Calculated properties

rhombohedral PdPtTe<sub>3</sub> (palladium platinum telluride) (R-3m, No. 166); vdW-DF3-opt2; density 9.50 g/cm³; energy above competing phases 8 meV/atom; states at Fermi level 0.36 per eV per atom
monoclinic Li<sub>3</sub>CoBr<sub>2</sub>Cl<sub>3</sub> (C2/m, No. 12); r2SCAN+rVV10; energy of formation -1.60 eV per atom
LiZn2AlTe4 (I-4); HSEsol; calculated band gap 2.43 eV
scandium titanium copper boride ScTi2CuB5 (Cmcm), spin-unpolarized; DFT (r2SCAN); bulk modulus 203 GPa
cubic Ba<sub>2</sub>RuH<sub>6</sub> (barium ruthenium hydride) (Fm-3m, No. 225); DFT (r2SCAN); Bader charge of H -0.51 e
triclinic KLiMn<sub>2</sub>O<sub>5</sub> (potassium lithium manganese oxide) (P1, No. 1); DFT (PBEsol); energy of formation -1.86 eV per atom
monoclinic CsInTe<sub>3</sub> (cesium indium telluride) (P2<sub>1</sub>/c, No. 14); r2SCAN+rVV10; energy of formation -0.71 eV per atom
monoclinic NiO(OH) (C2/c, No. 15); r2SCAN+U; largest atomic moment 1.67 μB; magnetisation 0.34 T